Computed values

triclinic BiRbCl14 (P1, triclinic)
functional: r2SCAN+rVV10
field gradient Vzz (Rb): 1.42 ×10²¹ V/m²
field gradient's asymmetry (Rb): 0.91
quadrupole coupling size (Rb): 4.57 MHz
highest NQR line (Rb): 2.58 MHz
field gradient Vzz (Bi): -17.1 ×10²¹ V/m²
field gradient's asymmetry (Bi): 0.48

MgMnAu4Al2 (R-3m)
functional: r2SCAN
field gradient Vzz (Mg): 0.12 ×10²¹ V/m²
field gradient's asymmetry (Mg): 0.00
quadrupole coupling size (Mg): 0.586 MHz
highest NQR line (Mg): 0.176 MHz
field gradient Vzz (Al): 0.09 ×10²¹ V/m²
field gradient's asymmetry (Al): 0.00

tetragonal ordered AcMg0.75Cd0.25 (P4/mmm, tetragonal)
functional: r2SCAN
field gradient Vzz (Cd): -2.30 ×10²¹ V/m²
field gradient's asymmetry (Cd): 0.00

monoclinic CuPd2La3 (P21/m, monoclinic)
functional: r2SCAN
field gradient Vzz (Cu): -4.40 ×10²¹ V/m²
field gradient's asymmetry (Cu): 0.58
quadrupole coupling size (Cu): 23.4 MHz
highest NQR line (Cu): 12.3 MHz

monoclinic NpLa2O6 (C2/m, monoclinic)
functional: r2SCAN+U
field gradient Vzz (La): 3.63 ×10²¹ V/m²
field gradient's asymmetry (La): 0.45
quadrupole coupling size (La): 18.1 MHz
highest NQR line (La): 3.79 MHz

monoclinic Sn2Ba2Sb2P (C2/m, monoclinic)
functional: r2SCAN+rVV10
field gradient Vzz (Ba): -3.79 ×10²¹ V/m²
field gradient's asymmetry (Ba): 0.17
quadrupole coupling size (Ba): 21.6 MHz
highest NQR line (Ba): 10.9 MHz
field gradient Vzz (Sn): 4.66 ×10²¹ V/m²
field gradient's asymmetry (Sn): 0.39

CsB9H14 (P-1)
functional: r2SCAN
field gradient Vzz (Cs): 2.80 ×10²¹ V/m²
field gradient's asymmetry (Cs): 0.26
quadrupole coupling size (Cs): 0.232 MHz
highest NQR line (Cs): 0.049 MHz

tetragonal LiClO2 (P42/ncm, tetragonal)
functional: r2SCAN+rVV10
field gradient Vzz (Li): 0.08 ×10²¹ V/m²
field gradient's asymmetry (Li): 0.00
quadrupole coupling size (Li): 0.077 MHz
highest NQR line (Li): 0.038 MHz
field gradient Vzz (Cl): -53.5 ×10²¹ V/m²
field gradient's asymmetry (Cl): 0.49

monoclinic SnCdAg2Se2S2 (C2, monoclinic)
functional: r2SCAN+rVV10
field gradient Vzz (Ag): -5.24 ×10²¹ V/m²
field gradient's asymmetry (Ag): 0.30
field gradient Vzz (Cd): 3.63 ×10²¹ V/m²
field gradient's asymmetry (Cd): 0.04
field gradient Vzz (Sn): 0.59 ×10²¹ V/m²
field gradient's asymmetry (Sn): 0.83

rhombohedral AlGa2Pt4Sr (R-3m, rhombohedral)
functional: r2SCAN
field gradient Vzz (Sr): -2.87 ×10²¹ V/m²
field gradient's asymmetry (Sr): 0.00
quadrupole coupling size (Sr): 21.2 MHz
highest NQR line (Sr): 3.53 MHz
field gradient Vzz (Ga): 9.95 ×10²¹ V/m²
field gradient's asymmetry (Ga): 0.00

FeGa4Al (I4/mcm)
functional: r2SCAN
field gradient Vzz (Al): -4.57 ×10²¹ V/m²
field gradient's asymmetry (Al): 0.00
quadrupole coupling size (Al): 16.2 MHz
highest NQR line (Al): 4.86 MHz

tetragonal EuCaCs2Sb2 (P-4m2, tetragonal)
functional: r2SCAN+rVV10
field gradient Vzz (Sb): -6.42 ×10²¹ V/m²
field gradient's asymmetry (Sb): 0.23
quadrupole coupling size (Sb): 84.3 MHz
highest NQR line (Sb): 25.0 MHz

monoclinic BaNpP2O8 (C2/c, monoclinic)
functional: r2SCAN+U
field gradient Vzz (Ba): -10.9 ×10²¹ V/m²
field gradient's asymmetry (Ba): 0.32
quadrupole coupling size (Ba): 62.1 MHz
highest NQR line (Ba): 31.6 MHz
field gradient Vzz (P): -0.64 ×10²¹ V/m²
field gradient's asymmetry (P): 0.57

hexagonal CoLa3SiS7 (P63, hexagonal)
functional: r2SCAN
field gradient Vzz (La): -9.44 ×10²¹ V/m²
field gradient's asymmetry (La): 0.91
quadrupole coupling size (La): 47.0 MHz
highest NQR line (La): 9.18 MHz
field gradient Vzz (Co): -1.05 ×10²¹ V/m²
field gradient's asymmetry (Co): 0.00

monoclinic Ca3Si2As4 (C2/c, monoclinic)
functional: r2SCAN
field gradient Vzz (Si): -3.01 ×10²¹ V/m²
field gradient's asymmetry (Si): 0.51

La5Ge3F (I4/mcm)
functional: r2SCAN
field gradient Vzz (F): 0.52 ×10²¹ V/m²
field gradient's asymmetry (F): 0.00

tetragonal Zn3RhHf4 (P4/mmm, tetragonal)
functional: r2SCAN
field gradient Vzz (Rh): -6.34 ×10²¹ V/m²
field gradient's asymmetry (Rh): 0.00

triclinic ordered CaZr0.25Ti0.75SiO5 (P-1, triclinic)
functional: r2SCAN
field gradient Vzz (Zr): -8.52 ×10²¹ V/m²
field gradient's asymmetry (Zr): 0.28
quadrupole coupling size (Zr): 36.2 MHz
highest NQR line (Zr): 10.7 MHz

MgRhZn (Imma)
functional: r2SCAN
field gradient Vzz (Zn): -9.92 ×10²¹ V/m²
field gradient's asymmetry (Zn): 0.83
quadrupole coupling size (Zn): 29.3 MHz
highest NQR line (Zn): 7.95 MHz

Au2SbTe2 (P-3m1)
functional: r2SCAN+rVV10
field gradient Vzz (Sb): 4.01 ×10²¹ V/m²
field gradient's asymmetry (Sb): 0.00
quadrupole coupling size (Sb): 52.7 MHz
highest NQR line (Sb): 15.8 MHz
field gradient Vzz (Te): 1.67 ×10²¹ V/m²
field gradient's asymmetry (Te): 0.00

monoclinic Ga2La3Si4 (C2/m, monoclinic)
functional: r2SCAN
field gradient Vzz (Ga): -2.84 ×10²¹ V/m²
field gradient's asymmetry (Ga): 0.03
quadrupole coupling size (Ga): 11.8 MHz
highest NQR line (Ga): 5.88 MHz

trigonal Sr2SeAt2 (P-3m1, trigonal)
functional: r2SCAN+rVV10
field gradient Vzz (At): 12.4 ×10²¹ V/m²
field gradient's asymmetry (At): 0.00

monoclinic Cu5Se4O12Cl2 (P21/c, monoclinic)
functional: r2SCAN+U
field gradient Vzz (Cl): -10.9 ×10²¹ V/m²
field gradient's asymmetry (Cl): 0.26
quadrupole coupling size (Cl): 21.6 MHz
highest NQR line (Cl): 10.9 MHz

Cs2ThBr2Cl4 (C2/m)
functional: r2SCAN+rVV10
field gradient Vzz (Cl): 2.22 ×10²¹ V/m²
field gradient's asymmetry (Cl): 0.65
quadrupole coupling size (Cl): 4.39 MHz
highest NQR line (Cl): 2.35 MHz

monoclinic VIn2Cl2F2 (C2/m, monoclinic)
functional: r2SCAN+U+rVV10
field gradient Vzz (In): -5.58 ×10²¹ V/m²
field gradient's asymmetry (In): 0.14
quadrupole coupling size (In): 104 MHz
highest NQR line (In): 17.3 MHz
field gradient Vzz (V): -2.22 ×10²¹ V/m²
field gradient's asymmetry (V): 0.04

orthorhombic Pd6Fe2Cr (Fmmm, orthorhombic)
functional: r2SCAN
field gradient Vzz (Cr): -0.75 ×10²¹ V/m²
field gradient's asymmetry (Cr): 0.07
quadrupole coupling size (Cr): 2.70 MHz
highest NQR line (Cr): 1.35 MHz
field gradient Vzz (Fe): -0.59 ×10²¹ V/m²
field gradient's asymmetry (Fe): 1

monoclinic Ga3Nb2Zr4C3 (C2/c, monoclinic)
functional: r2SCAN
field gradient Vzz (Nb): 2.78 ×10²¹ V/m²
field gradient's asymmetry (Nb): 0.33
quadrupole coupling size (Nb): 21.5 MHz
highest NQR line (Nb): 3.55 MHz

monoclinic HfNp2Tl2S6 (C2/m, monoclinic)
functional: r2SCAN+rVV10
field gradient Vzz (Tl): -7.11 ×10²¹ V/m²
field gradient's asymmetry (Tl): 0.02
field gradient Vzz (Hf): -1.42 ×10²¹ V/m²
field gradient's asymmetry (Hf): 0.28
quadrupole coupling size (Hf): 116 MHz
highest NQR line (Hf): 24.6 MHz

tetragonal InNi7As2 (I4/mmm, tetragonal)
functional: r2SCAN
field gradient Vzz (In): -2.47 ×10²¹ V/m²
field gradient's asymmetry (In): 0.00
quadrupole coupling size (In): 46.1 MHz
highest NQR line (In): 7.68 MHz
field gradient Vzz (As): 1.21 ×10²¹ V/m²
field gradient's asymmetry (As): 0.00

monoclinic USr2Cs3Te6 (C2/m, monoclinic)
functional: r2SCAN+rVV10
field gradient Vzz (Sr): 1.31 ×10²¹ V/m²
field gradient's asymmetry (Sr): 0.37
quadrupole coupling size (Sr): 9.64 MHz
highest NQR line (Sr): 1.59 MHz

MgAg2Ga2 (C2/m)
functional: r2SCAN
field gradient Vzz (Mg): -0.63 ×10²¹ V/m²
field gradient's asymmetry (Mg): 0.07
quadrupole coupling size (Mg): 3.03 MHz
highest NQR line (Mg): 0.908 MHz
field gradient Vzz (Ag): -3.70 ×10²¹ V/m²
field gradient's asymmetry (Ag): 0.05

rhombohedral CuNi3Si6 (R-3m, rhombohedral)
functional: r2SCAN
field gradient Vzz (Cu): -6.24 ×10²¹ V/m²
field gradient's asymmetry (Cu): 0.00
quadrupole coupling size (Cu): 33.2 MHz
highest NQR line (Cu): 16.6 MHz